We ran linear response in PBEsol on intermetallic LiNiBe4 [F-43m] and found that its electron-phonon coupling strength is 0.49.

We ran linear response in r2SCAN on Ag5Al6 [C2/m] and found that its electron-phonon coupling strength is 0.39.

We ran linear response in r2SCAN on the palladium mercury telluride Pd6HgTe2 [I-4m2] and found that its electron-phonon coupling strength is 0.64.

We ran linear response in r2SCAN on Dy3CuO [Cmcm] and found that its electron-phonon coupling strength is 0.42.

We ran linear response in r2SCAN on the zirconium antimonide Zr2Sb [I4/mmm] and found that its electron-phonon coupling strength is 0.40.

We ran linear response in r2SCAN on the magnesium nickel zinc nitride MgNi6ZnN2 [Fm-3m] and found that its electron-phonon coupling strength is 1.10.

We ran linear response in r2SCAN on α′-Ag3In [Pm-3m] and found that its electron-phonon coupling strength is 0.36.

When intermetallic PaCu2In [Fm-3m] is calculated with linear response in r2SCAN, the electron-phonon coupling strength is 0.23.

We ran linear response in r2SCAN on intermetallic Tb3Ag3Ga8 [Immm] and found that its electron-phonon coupling strength is 0.24.

We ran linear response in r2SCAN on intermetallic La5CoGa2 [Pbam] and found that its electron-phonon coupling strength is 1.04.

We ran linear response in r2SCAN on the scandium nitride Sc6N5 [C2/m] and found that its electron-phonon coupling strength is 0.18.

When the gold arsenide AuAs2 [Pa-3] is calculated with linear response in r2SCAN, the electron-phonon coupling strength is 0.39.